DFT (PBEsol) predicts that Al₂O₆Sr₃ (I4/mmm) has a volume per atom of 13 A^3/atom. DFT (r2SCAN) gives Sn5GePb4 (Cm) a ρ_calc of 6.783 g/cm^3, an average nearest-neighbor distance of 2.827 Å, a lattice parameter a of 15.55 Å, a b of 4.701 Å, a unit-cell edge length c of 11.49 Å and an angle between the a and c axes of the conventional cell of 119.4 deg. PBEsol+DMFT predicts that As₂BaMnO₂SrZn₂ (I4mm) (+1% isotropic strain within the (001) plane) has a calculated E_gap of 0.7 eV. DFT (r2SCAN) predicts that Ag₅Pt₂Rh (P3m1) (at the lattice parameters of Fe₅RhPt₂) has an average nearest-neighbor distance of 2.656 Å and a ⟨d⟩ from the Ag site to its 12 NNs of 2.670 Å. hybrid DFT (HSE06) gives HfZr2Pt4Sb4 (I-42m) a calculated minimum direct energy gap of 1.984 eV. DFT (PBEsol) predicts that Al6Si5 (R-3c) (+2% uniaxial strain along [0001], other dimensions held) has a me* of 0.25 m0. DFT (LDA) gives Co₂Cu₃Pd₂ (Imm2) a N(E) within ~0.2 eV of EF of 1.074 states/eV per atom, a spin polarization P close to the Fermi level of -72.01 % and a max. atomic spin moment ms of 1.701 μB. HSE06+D3 predicts that C₂₂F₁₄ (C2/m) (at p = 8 GPa) has a softest optical mode frequency at q = 0 (negative if unstable) of 22.69 cm⁻¹. SevenNet-l3i5 (machine-learned potential) predicts that MnNi₂ (Immm) (remark: not the ground state) has a bulk modulus K of 123 GPa. DFT (r2SCAN) gives K2MgCoH6 (P-3m1) a ΔEf of -0.3 eV per atom. MS-PBEl gives AlGaV₆ (P4̄m2) a net magnetization of 0.3 μB/atom. r²SCAN+D4 gives Kr (Im3̄m) a volume per atom of 48 A^3/atom. LAK predicts that Al₂LaO₆Y (Imm2) (at p = 12 GPa) has a volume per atom of 10 A^3/atom. r²SCAN+rVV10 predicts that C₁₂H₄I₄Se₂S₄ (P1̄) (at p = 6 GPa) has a maximum distance from S to its first-shell neighbors of 1.711 Å and a relative volume variation of -17.16 %. DFT (PBEsol) gives Cs₂H₅Ni (P4/mmm) a volume per atom of 18 A^3/atom. DFT (r2SCAN) predicts that W5MoN6 (P3m1) has a ρ_calc of 13.02 g/cm^3, an average nearest-neighbor distance of 1.989 Å, a lattice parameter a of 2.906 Å, a unit-cell edge length c of 19.17 Å and a ⟨d⟩ from the Mo site to its 4 NNs of 2.033 Å. DFT (PBEsol) predicts that MgMnCu4Cd2 (P4/mmm) has a volume per atom of 15 A^3/atom. hybrid DFT (HSE06) gives CoCu₃Ni₄ (P2/m) (biaxially strained by +2% in the (001) plane, cell otherwise fixed) (remark: doubtful) an E_strained − E_unstrained of 8.843 meV/atom and a mean in-plane stress σ∥ (positive = tensile) of 5.591 GPa. DFT (r2SCAN) predicts that Bi₃O₉Ru₂Sc (C2/m) (at p = 5 GPa) has a lattice parameter a of 16.70 Å, a b of 5.758 Å, a unit-cell edge length c of 3.982 Å, a ρ_calc of 8.858 g/cm^3, an average nearest-neighbor distance of 2.058 Å and a d_min(Bi–first shell) of 2.286 Å. hybrid DFT (HSE06) predicts that Mg₂N₄PTi (Fmm2) has a max. atomic spin moment ms of 0.654 μB. hybrid DFT (HSE06) gives Pt2MoS6 (C2/m) a max. atomic spin moment ms of 1.596 μB. hybrid DFT (HSE06) predicts that TeSe3O (P1) (+1.5% biaxial strain in the (001) plane) has a calculated E_gap of 1.8 eV. DFT (r2SCAN) predicts that Nb₂P₃Ta (Immm) (at p = 3 GPa) has a volume per atom of 16 A^3/atom. r²SCAN+D3(BJ) predicts that SSb₈Se₅Te₆ (Cm) (under uniaxial strain of +1.5% in the [100] direction) has a volume per atom of 30 A^3/atom. DFT (LDA) predicts that BaCl₈SrZn₂ (I4̄) has a me* of 0.39 m0. PET-OMat-S (machine-learned potential) predicts that Co₄FeS₈V (R3m) has a bulk modulus K of 101 GPa. hybrid DFT (HSE06) gives BiInSb₂Te₆ (C2) (ordered C2 structure with 54% unlike-atom pairs) (remark: doubtful: it includes the strain energy of another functional's geometry) a ΔEf of -0.1 eV per atom. HSE06+D3 predicts that C₈H₈N₂Se₂ (C2/c) (at p = 3 GPa) has a me* of 0.81 m0. HISS predicts that C₄HN₅ (P2₁/c) has a calculated E_gap of 5.6 eV. r²SCAN-L gives Ta2TiO6 (Cm) (remark: doubtful: it includes the strain energy of another functional's geometry) a relative energy taking the C2/m atomic ordering with 67% unlike-species pairs as zero of 0.064 meV/atom. DFT (r2SCAN) predicts that wurtzite CdSe (P63mc) (+1.2% uniaxial strain along [1-100]) has a calculated E_gap of 1.1 eV. As measured, CdSe (P63mc) has a band gap of 1.75 eV (n-type). DFT (r2SCAN) predicts that Hf₂NiSi₄V (Pmm2) has a ρ_calc of 8.154 g/cm^3, an average nearest-neighbor distance of 2.471 Å, a lattice parameter a of 3.838 Å, a b of 6.430 Å, a unit-cell edge length c of 4.778 Å and a ⟨d⟩ from the V site to its 12 NNs of 2.741 Å.